Computed values

Q: What does TM give for hexagonal MnPtFe6 [P-6m2] (remark: doubtful: it includes the strain energy of another functional's geometry)?
A: The ΔH_f is 0.2 eV/atom.